First-principles data

ordered Zn₀.₂₅Cd₀.₂₅Hg₀.₅Te [P4̄2m, No. 111] / N12-SX (remark: doubtful: it includes the strain energy of another functional's geometry) / energy of mixing from ZnHg3Te4 and ZnCd3Te4 in the P-43m structure: 0.764 meV/atom